First-principles data

compound  space group  system  functional  heat of formation [eV atom⁻¹]
Bi2TaVO8  P2/c  2 + 2 superlattice  HSE06  -2.07
Nb3TaTiMo2  R3m, rhombohedral  1/1 superlattice  BEEF-vdW  -0.08